DFT results

HSE06 + SOC gives Bi₄CaS₇ in No. 8 a undoped carriers of each sign (600 K) of 2.3e+15 per cm³ and a undoped carriers of each sign (900 K) of 1.5e+17 per cm³.
r²SCAN + SOC predicts that cobalt sulfarsenide (CoAsS) in No. 29 (remark: The undoped crystal's own electrons and holes change the coefficient by 10 μV/K or more up to 10¹⁸ per cm³ at 900 K, and the second set's often at heavier doping and lower temperature too. Those values hang on the gap, and on giving electrons and holes the same relaxation time. r2SCAN usually makes a gap too narrow. HSE06 gives these bands a gap of 1.73 eV) has a undoped carriers of each sign (600 K) of 1.2e+16 per cm³ and a undoped carriers of each sign (900 K) of 9.1e+17 per cm³.
r²SCAN + SOC gives PdPrKO₃ in No. 12 (remark: The undoped crystal's own electrons and holes change the coefficient by 10 μV/K or more up to 10¹⁸ per cm³ at 600 K and up to 10²⁰ at 900 K, and the second set's often at heavier doping and lower temperature too. Those values, of which some even have their sign reversed, hang on the gap, and on giving electrons and holes the same relaxation time. r2SCAN usually makes a gap too narrow. In the DFT code and without spin-orbit coupling, HSE06 gives these bands a gap of 2.33 eV) a undoped carriers of each sign (600 K) of 2.2e+17 per cm³ and a undoped carriers of each sign (900 K) of 5e+18 per cm³.
r²SCAN + SOC predicts that Tb2MgGe2 in P4/mbm (remark: The undoped crystal's own electrons and holes change the coefficient by 10 μV/K or more up to 10²¹ per cm³ at 300 K, up to 10²¹ at 600 K and up to 10²¹ at 900 K, and the second set's often at heavier doping and lower temperature too. Those values hang on the overlap, and on giving electrons and holes the same relaxation time. r2SCAN can close a real gap. In the DFT code and without spin-orbit coupling, HSE06 gives these bands no gap) has a undoped carriers of each sign (300 K) of 1e+21 per cm³, a undoped carriers of each sign (600 K) of 1.1e+21 per cm³ and a undoped carriers of each sign (900 K) of 1.2e+21 per cm³.